compound	space group	theory	formation energy from the elements [eV atom⁻¹]	expt.
Rb₂ZnSb₂Te₅	Pnnm	HSEsol	-0.6	-
GaZr₂MoN₅	P1	r²SCAN	-1.2	-
Bi₂O₃	P4₂/m	r²SCAN	-1.1	Bi2O3 (P21/c): formation enthalpy -573.9 kJ/mol
LiMg₂VNi₂	I4₁/amd	r²SCAN	-0.1	-
BaO	R3̄	r²SCAN	-2.6	BaO (NaCl type, Fm-3m): formation enthalpy -2.868 eV/atom (298 K)
Te₂SO₃	P6̄m2	r²SCAN+rVV10	-0.5	-
Be₂AlF₇	R3̄	r²SCAN	-3.6	-
Zr₄TaB₂	Pmmn	r²SCAN	-0.4	-
MoNi₂Cu	Pmmn	r²SCAN	0.0	-
WCuSi	P3̄m1	r²SCAN	0.2	-
δ-Ni2Al3	P-3m1	r²SCAN	-0.6	formation enthalpy -282.4 kJ/mol (hexagonal, 298 K)
NbNF₂	P2₁/c	r²SCAN+rVV10	-2.5	-
WRuIr₂Pt	C2/m	r²SCAN	-0.3	-
SnMoSe₅	P3m1	r²SCAN+rVV10	-0.2	-
Sr₃RuSb₃	P1	r²SCAN	-0.9	-
MgV2S3	P63/mmc	r²SCAN	-1.4	-
TbFe₂SiC	Cmcm	r²SCAN	-0.5	-
BiMnF₆	P1̄	r²SCAN+U+rVV10	-2.7	-
Li2Ti5Se8	Cm	r²SCAN	-1.3	-
GeV2O6	P42/mnm	r²SCAN+U	-2.3	-
YCo₃B₂	P6/mmm	r²SCAN	-0.4	-
V₅O₁₂	P2₁/c	r²SCAN+U	-2.3	-
LaCr3	P21/m	r²SCAN	0.1	-
Ag2S2O5	C2	r²SCAN+rVV10	-1.0	-